{"compound": "a Ge dangling bond (backed by two Si and one Ge) near the interface of SiO2 on relaxed Si0.5Ge0.5(001)", "system": "0.5 Å into the Si0.5Ge0.5 from interface 2, total charge +1, reaction: Ge-H + H in a bond of the channel → bare Ge + H2", "method": "hybrid DFT (HSE06)", "remark": "one path at one site in one model; the reactants have a lower arrangement; this method missed its lab check", "initial-state energy relative to an isolated neutral dangling bond, gas-phase H2 and a hole at the valence-band maximum of Si0.5Ge0.5 [eV]": 0.20}